Q: What does SevenNet-0 (machine-learned potential) give for IrCoNiSi6 in #156?
A: The shear modulus (VRH average) is 10.70 GPa, the modulus of elasticity (Hill average) is 31.45 GPa, the second-order elastic constant C11 is 180.5 GPa, the second-order elastic constant C12 is 165.7 GPa, the second-order elastic constant C13 is 160.7 GPa and the second-order elastic constant C33 is 223.2 GPa.

Q: What does rigid-ion Morse (force field) give for BaSrZr2O6 in #38 (remark: doubtful)?
A: The shear modulus (VRH average) is 101.7 GPa, the modulus of elasticity (Hill average) is 257.0 GPa, the second-order elastic constant C11 is 387.0 GPa, the second-order elastic constant C12 is 78.61 GPa, the second-order elastic constant C13 is 77.21 GPa and the second-order elastic constant C33 is 387.8 GPa.